Within PBEsol on rescaled r²SCAN geometries, a self-supporting film (orientation (111), thickness 0.42 nm) of ruthenium monosilicide (Pm-3m) (5 atomic planes, both outermost planes Si, [10-1] transport at 300 K) (remark: not checked against measurements) is found to have a width-normalized ballistic conductance of 4.75 G₀/nm, a ballistic conductance per unit area of 0.876 ×10¹⁵ S/m², a ballistic conductance per unit area relative to bulk of 1.94 and a σ/σ_bulk in the constant relaxation time approximation with τ = τ_bulk of 1.21.
Within PBEsol on rescaled r²SCAN geometries, a self-supporting film (orientation (001), thickness 1.14 nm) of tantalum phosphide (I4_1md) (8-atomic-layer slab, asymmetrically terminated with tantalum on top, at 300 K, conduction along the high-conductance in-plane <100> axis) (remark: not checked against measurements; functionals differ widely on its moments) is found to have a ballistic conductance per width G/W at -0.2 eV relative to the Fermi level of 9.30 G₀/nm, a ballistic conductance per width G/W at -0.1 eV relative to the Fermi level of 10.4 G₀/nm, a ballistic conductance per width G/W at +0.1 eV relative to the Fermi level of 9.28 G₀/nm and a ballistic conductance per width G/W at +0.2 eV relative to the Fermi level of 7.54 G₀/nm.
A free-standing 0.23 nm thick (111) film of Pt (Fm-3m) (1 atomic layer, 300 K, current along [10-1]) was studied in DFT-PBEsol (remark: not checked against measurements), where its width-normalized ballistic conductance equals 7.78 G₀/nm, its ballistic conductance per unit area equals 2.67 ×10¹⁵ S/m², its ballistic conductance per unit area relative to bulk equals 1.25 and its σ/σ_bulk in the constant relaxation time approximation with τ = τ_bulk equals 1.75.
A self-supporting film (orientation (100), thickness 1.75 nm) of cobalt monosilicide (P2_13) (thickness: 32 atomic layers, termination on both faces: Co/Si cut 1.32 Å above the next Co/Si layer, temperature: 300 K, current direction: more conductive in-plane <100>) was studied in RPBE on rescaled r²SCAN geometries (remark: not checked against measurements; functionals differ widely on its moments), where its width-normalized ballistic conductance equals 4.64 G₀/nm, its ballistic conductance per unit area equals 0.202 ×10¹⁵ S/m², its ballistic conductance per unit area relative to bulk equals 2.68, its σ/σ_bulk in the constant relaxation time approximation with τ = τ_bulk equals 2.37 and its percentage of ballistic conductance carried by majority-spin electrons equals 72 %.
A free-standing 4.12 nm thick (0001) film of WC (P-6m2) (29 atomic layers, both faces W-terminated, 300 K, current along [11-20]) was studied in DFT-r2SCAN (remark: not checked against measurements), where its ballistic conductance per width G/W at -0.2 eV relative to the Fermi level equals 20.0 G₀/nm, its ballistic conductance per width G/W at -0.1 eV relative to the Fermi level equals 17.7 G₀/nm, its ballistic conductance per width G/W at +0.1 eV relative to the Fermi level equals 13.5 G₀/nm and its ballistic conductance per width G/W at +0.2 eV relative to the Fermi level equals 11.6 G₀/nm.
Within DFT-r2SCAN, a self-supporting film (orientation (111), thickness 0.71 nm) of silver (Fm-3m) (3-layer slab at 300 K, current in the [1-21] direction) (remark: not checked against measurements) is found to have a ballistic conductance per width G/W at -0.2 eV relative to the Fermi level of 7.78 G₀/nm, a ballistic conductance per width G/W at -0.1 eV relative to the Fermi level of 8.19 G₀/nm, a ballistic conductance per width G/W at +0.1 eV relative to the Fermi level of 8.45 G₀/nm and a ballistic conductance per width G/W at +0.2 eV relative to the Fermi level of 8.30 G₀/nm.
Within PBEsol on rescaled r²SCAN geometries, a free-standing 1.91 nm thick (100) film of TiN (Fm-3m) (9 atomic layers, 300 K, current along [001]) (remark: not checked against measurements) is found to have a ballistic conductance per width G/W at -0.2 eV relative to the Fermi level of 24.8 G₀/nm, a ballistic conductance per width G/W at -0.1 eV relative to the Fermi level of 26.1 G₀/nm, a ballistic conductance per width G/W at +0.1 eV relative to the Fermi level of 27.4 G₀/nm and a ballistic conductance per width G/W at +0.2 eV relative to the Fermi level of 28.7 G₀/nm.
A self-supporting film (orientation (0001), thickness 3.98 nm) of molybdenum phosphide (P-6m2) (25 atomic planes, both outermost planes Mo, [11-20] transport at 300 K) was studied in RPBE on rescaled r²SCAN geometries (remark: not checked against measurements), where its width-normalized ballistic conductance equals 30.1 G₀/nm, its ballistic conductance per unit area equals 0.584 ×10¹⁵ S/m², its ballistic conductance per unit area relative to bulk equals 0.966 and its σ/σ_bulk in the constant relaxation time approximation with τ = τ_bulk equals 0.747.
A self-supporting film (orientation (10-10), thickness 1.17 nm) of ruthenium (P6_3/mmc) (10 atomic layers thick, both Ru surface layers 0.78 Å above the subsurface layer as cut, current in the [0001] direction at 300 K) was studied in PBEsol on rescaled r²SCAN geometries (remark: not checked against measurements; functionals differ widely on its moments), where its ballistic conductance per width G/W at -0.2 eV relative to the Fermi level equals 15.4 G₀/nm, its ballistic conductance per width G/W at -0.1 eV relative to the Fermi level equals 17.2 G₀/nm, its ballistic conductance per width G/W at +0.1 eV relative to the Fermi level equals 16.2 G₀/nm and its ballistic conductance per width G/W at +0.2 eV relative to the Fermi level equals 17.4 G₀/nm.
Within RPBE on rescaled r²SCAN geometries, a self-supporting film (orientation (100), thickness 0.95 nm) of rhodium (Fm-3m) (5-layer slab at 300 K, current in the [001] direction) (remark: not checked against measurements) is found to have a width-normalized ballistic conductance of 22.8 G₀/nm, a ballistic conductance per unit area of 1.83 ×10¹⁵ S/m², a ballistic conductance per unit area relative to bulk of 0.788 and a σ/σ_bulk in the constant relaxation time approximation with τ = τ_bulk of 0.578.
A free-standing 1.17 nm thick (110) film of Nb (Im-3m) (5 atomic layers, 300 K, current along [1-1-1]) was studied in RPBE on rescaled r²SCAN geometries (remark: not checked against measurements), where its ballistic conductance per width G/W at -0.2 eV relative to the Fermi level equals 23.1 G₀/nm, its ballistic conductance per width G/W at -0.1 eV relative to the Fermi level equals 21.9 G₀/nm, its ballistic conductance per width G/W at +0.1 eV relative to the Fermi level equals 19.3 G₀/nm and its ballistic conductance per width G/W at +0.2 eV relative to the Fermi level equals 18.4 G₀/nm.
A self-supporting film (orientation (110), thickness 1.09 nm) of iridium (Fm-3m) (thickness: 8 atomic layers, top-side adsorbate: ordered F at 9.5 atoms/nm², temperature: 300 K, transport direction: [1-10]) was studied in PBEsol + non-self-consistent spin-orbit coupling on rescaled r²SCAN geometries (remark: not checked against measurements; functionals differ widely on its moments), where its ballistic conductance per width G/W at -0.2 eV relative to the Fermi level equals 16.0 G₀/nm, its ballistic conductance per width G/W at -0.1 eV relative to the Fermi level equals 16.3 G₀/nm, its ballistic conductance per width G/W at +0.1 eV relative to the Fermi level equals 17.8 G₀/nm and its ballistic conductance per width G/W at +0.2 eV relative to the Fermi level equals 18.2 G₀/nm.
Within RPBE on rescaled r²SCAN geometries, a self-supporting film (orientation (111), thickness 1.24 nm) of titanium disilicide (Fddd) (slab of 20 atomic planes at 300 K, two silicon-terminated surfaces, each cut 0.28 Å above the next silicon plane, current flow parallel to [10-1], indexed with a shortest and c longest) (remark: not checked against measurements; partly reconstructed from the ideal cut) is found to have a ballistic conductance per width G/W at -0.2 eV relative to the Fermi level of 7.08 G₀/nm, a ballistic conductance per width G/W at -0.1 eV relative to the Fermi level of 6.58 G₀/nm, a ballistic conductance per width G/W at +0.1 eV relative to the Fermi level of 5.92 G₀/nm and a ballistic conductance per width G/W at +0.2 eV relative to the Fermi level of 5.48 G₀/nm.
Within DFT-r2SCAN, a self-supporting film (orientation (110), thickness 0.68 nm) of tungsten disilicide (I4/mmm) (thickness: 3 atomic layers, top-side adsorbate: ordered N at 5.6 atoms/nm², temperature: 300 K, transport direction: [1-1-1]) (remark: not checked against measurements) is found to have a width-normalized ballistic conductance of 6.21 G₀/nm, a ballistic conductance per unit area of 0.706 ×10¹⁵ S/m², a ballistic conductance per unit area relative to bulk of 4.63, a σ/σ_bulk in the constant relaxation time approximation with τ = τ_bulk of 2.17 and a fraction of the adsorbate-free film's ballistic conductance along the same lattice direction of 0.875.
A self-supporting film (orientation (111), thickness 2.45 nm) of cobalt disilicide (Fm-3m) (24-atomic-layer slab, both surfaces Si-terminated, unrelaxed spacing of 0.77 Å to the subsurface Co layer, T = 300 K, transport along [10-1]) was studied in RPBE on rescaled r²SCAN geometries (remark: not checked against measurements), where its ballistic conductance per width G/W at -0.2 eV relative to the Fermi level equals 26.1 G₀/nm, its ballistic conductance per width G/W at -0.1 eV relative to the Fermi level equals 23.9 G₀/nm, its ballistic conductance per width G/W at +0.1 eV relative to the Fermi level equals 22.7 G₀/nm and its ballistic conductance per width G/W at +0.2 eV relative to the Fermi level equals 20.1 G₀/nm.
A self-supporting film (orientation (111), thickness 0.67 nm) of tantalum (Im-3m) (7-layer slab at 300 K, current in the [1-21] direction) was studied in RPBE on rescaled r²SCAN geometries (remark: not checked against measurements; functionals differ widely on its moments), where its ballistic conductance per width G/W at -0.2 eV relative to the Fermi level equals 6.01 G₀/nm, its ballistic conductance per width G/W at -0.1 eV relative to the Fermi level equals 6.39 G₀/nm, its ballistic conductance per width G/W at +0.1 eV relative to the Fermi level equals 6.33 G₀/nm and its ballistic conductance per width G/W at +0.2 eV relative to the Fermi level equals 4.94 G₀/nm.
A free-standing 0.84 nm thick (110) film of RhAl (Pm-3m) (4 atomic layers, 300 K, current along [001]) was studied in DFT-r2SCAN (remark: not checked against measurements), where its width-normalized ballistic conductance equals 7.72 G₀/nm, its ballistic conductance per unit area equals 0.710 ×10¹⁵ S/m², its ballistic conductance per unit area relative to bulk equals 1.51 and its σ/σ_bulk in the constant relaxation time approximation with τ = τ_bulk equals 1.18.
A self-supporting film (orientation (110), thickness 0.76 nm) of copper (Fm-3m) (thickness: 6 atomic layers, top-side adsorbate: ordered H at 5.5 atoms/nm², temperature: 300 K, transport direction: [001]) was studied in DFT-r2SCAN (remark: not checked against measurements), where its ballistic conductance per width G/W at -0.2 eV relative to the Fermi level equals 7.23 G₀/nm, its ballistic conductance per width G/W at -0.1 eV relative to the Fermi level equals 7.35 G₀/nm, its ballistic conductance per width G/W at +0.1 eV relative to the Fermi level equals 7.43 G₀/nm and its ballistic conductance per width G/W at +0.2 eV relative to the Fermi level equals 7.34 G₀/nm.
Within RPBE on rescaled r²SCAN geometries, a self-supporting film (orientation (100), thickness 0.43 nm) of trimolybdenum silicide (Pm-3n) (3-layer slab, Mo/Si-terminated on both sides, transport along the lower-conductivity in-plane <100> direction at 300 K) (remark: not checked against measurements) is found to have a ballistic conductance per width G/W at -0.2 eV relative to the Fermi level of 5.43 G₀/nm, a ballistic conductance per width G/W at -0.1 eV relative to the Fermi level of 5.48 G₀/nm, a ballistic conductance per width G/W at +0.1 eV relative to the Fermi level of 5.15 G₀/nm and a ballistic conductance per width G/W at +0.2 eV relative to the Fermi level of 5.34 G₀/nm.
Within PBEsol + non-self-consistent spin-orbit coupling on rescaled r²SCAN geometries, a self-supporting film (orientation (10-10), thickness 0.47 nm) of osmium (P6_3/mmc) (4 atomic layers thick, both Os surface layers 0.79 Å above the subsurface layer as cut, current in the [1-210] direction at 300 K) (remark: not checked against measurements) is found to have a ballistic conductance per width G/W at -0.2 eV relative to the Fermi level of 7.81 G₀/nm, a ballistic conductance per width G/W at -0.1 eV relative to the Fermi level of 7.06 G₀/nm, a ballistic conductance per width G/W at +0.1 eV relative to the Fermi level of 8.33 G₀/nm and a ballistic conductance per width G/W at +0.2 eV relative to the Fermi level of 8.02 G₀/nm.
A self-supporting film (orientation (110), thickness 0.65 nm) of zirconium nitride (Fm-3m) (4-layer slab at 300 K, current in the [1-10] direction) was studied in PBEsol + non-self-consistent spin-orbit coupling on rescaled r²SCAN geometries (remark: not checked against measurements; functionals differ widely on its moments), where its ballistic conductance per width G/W at -0.2 eV relative to the Fermi level equals 6.51 G₀/nm, its ballistic conductance per width G/W at -0.1 eV relative to the Fermi level equals 6.40 G₀/nm, its ballistic conductance per width G/W at +0.1 eV relative to the Fermi level equals 7.20 G₀/nm and its ballistic conductance per width G/W at +0.2 eV relative to the Fermi level equals 9.01 G₀/nm.
A self-supporting film (orientation (110), thickness 1.91 nm) of IrAl (Pm-3m) (9-layer slab at 300 K, current in the [001] direction) was studied in DFT-r2SCAN (remark: not checked against measurements), where its width-normalized ballistic conductance equals 11.8 G₀/nm, its ballistic conductance per unit area equals 0.482 ×10¹⁵ S/m², its ballistic conductance per unit area relative to bulk equals 1.49 and its σ/σ_bulk in the constant relaxation time approximation with τ = τ_bulk equals 1.30.
A self-supporting film (orientation (100), thickness 2.99 nm) of aluminum (Fm-3m) (15-layer slab at 300 K, current in the [011] direction) was studied in RPBE on rescaled r²SCAN geometries (remark: not checked against measurements), where its ballistic conductance per width G/W at -0.2 eV relative to the Fermi level equals 50.8 G₀/nm, its ballistic conductance per width G/W at -0.1 eV relative to the Fermi level equals 51.4 G₀/nm, its ballistic conductance per width G/W at +0.1 eV relative to the Fermi level equals 53.1 G₀/nm and its ballistic conductance per width G/W at +0.2 eV relative to the Fermi level equals 54.1 G₀/nm.
Within RPBE on rescaled PBEsol geometries, a self-supporting film (orientation (111), thickness 1.87 nm) of cobalt aluminide (Pm-3m) (23 atomic planes, both outermost planes Al, [1-21] transport at 300 K) (remark: not checked against measurements) is found to have a width-normalized ballistic conductance of 10.8 G₀/nm, a ballistic conductance per unit area of 0.438 ×10¹⁵ S/m², a ballistic conductance per unit area relative to bulk of 1.02 and a σ/σ_bulk in the constant relaxation time approximation with τ = τ_bulk of 0.800.